Simulation summary

Within r²SCAN, tetragonal CaYMg (I4mm, #107) is found to have a volume per atom of 32.3 Å³/atom. Cu3V4Se8 (Cm) was studied in r²SCAN, where its volume per atom equals 19.6 Å³/atom. Within r²SCAN, rhombohedral Nb2Cr3Mn (R-3m, #166) is found to have a volume per atom of 14.1 Å³/atom. orthorhombic Ca2Cu3Zn (Fmmm, #69) was studied in r²SCAN, where its volume per atom equals 20.0 Å³/atom.